First-principles data

When a neutral Li interstitial defect in cubic AlGa3Sb4 (aluminum gallium antimonide) in #215 (32-atom cell) is calculated with GGA-PBE, the largest displacement of a host atom is 0.093 angstrom.